First-principles data

gaseous MoH(CH2CHCH2)CpCl(CO) was studied in ωB97X-D3(BJ) (remark: a species has a lower, rearranged form), where its μ_tot equals 5.84 D.
the complex of RhF5 with SiH3F produced in the gas-phase abstraction reaction between RhF6 and SiH3 (triplet state) was studied in PBE0-D3(BJ)//ωB97X-D3(BJ) (remark: not checked against measurements), where its enthalpy change from the free reactants at 298 K equals -499.9 kJ mol⁻¹.
Within HSE06 at r²SCAN's lattice, Mg on Si's site next to interstitial H in beta-Si3N4 in P63/m (charge 0, Cs symmetry, local vibrational mode: the 2nd highest of 3 found about its light atoms, a bend or wag of H across its bond to N) (remark: may lie within the host's longitudinal optical band) is found to have a harmonic vibrational frequency of 1162 cm⁻¹.
Interstitial As in α-quartz GeO2 in P3121 was studied in r²SCAN with HSE06 band edges (remark: a lower state may be missing), where its minimum stable charge state equals -1 e.
Ru in place of one Si atom in the top plane of the Si-terminated ZrSi2(021) surface (axes c < a < b) was studied in RPBE on rescaled rev-vdW-DF2 geometries (remark: the same calculation in rev-vdW-DF2 missed its lab check on pure metals), where its reaction energy ΔE for host + Ru(s) → Ru-substituted host + Si(s) equals 1.42 eV and its energy of segregation from the corresponding site 5.6 Å deep to this site (negative if favorable) equals -0.09 eV.
The vacancy–H complex (Vac_Al–H_i) in alpha-Al2O3 in R-3c (charge state -2) was studied in r2SCAN (remark: such values missed their lab check), where its O 1s EB(defective) − EB(pristine) in the initial-state picture for an atom 1.4 Å from the defect centre equals 0.45 eV, its ΔEB(O 1s) relative to the perfect crystal (initial state, mean of 2 atoms 2.0 Å from the defect centre) equals -2.05 eV, its initial-state O 1s core-level binding-energy shift relative to the perfect crystal (single atom 2.3 Å from the defect center, lower value of the 2 inequivalent sites at that distance) equals -1.97 eV, its initial-state ΔEB(O 1s) w.r.t. perfect crystal (one atom at r = 2.3 Å from defect center, higher-valued of 2 site types at this r) equals -1.89 eV, its O 1s EB(defective) − EB(pristine) in the initial-state picture for an atom 2.6 Å from the defect centre equals -2.03 eV and its ΔEB(O 1s) relative to the perfect crystal (initial state, mean of 3 atoms 3.0 Å from the defect centre) equals -0.60 eV.
Within r²SCAN + Landauer transport, the (1 0 11) symmetric tilt boundary with tilt axis [010] in C11b WSi2 (remark: this method missed its lab check on pure metals' clean boundaries; sensitive to the cell, as the crystal has few channels; may not be converged) is found to have a resistance-area product of 9.60 fΩ m², a mean reflection coefficient for electrons of 58.1 % and an areal Landauer conductance of 0.06051 ×10¹⁵ S/m².
Within LAK, tetragonal TlTe in I4/mcm (structure optimized with r2SCAN) (remark: without dispersion, so weakly bound layers or chains may lie too far apart) is found to have a Sharvin conductance per unit area through the (001) plane of 0.217 ×10¹⁵ S/m², a Sharvin conductance per unit area through the (100) plane of 0.0681 ×10¹⁵ S/m², a Sharvin conductance per unit area through the (110) plane of 0.0662 ×10¹⁵ S/m², a Sharvin conductance per unit area through the (101) plane of 0.200 ×10¹⁵ S/m² and a Sharvin conductance per unit area through the (111) plane of 0.187 ×10¹⁵ S/m².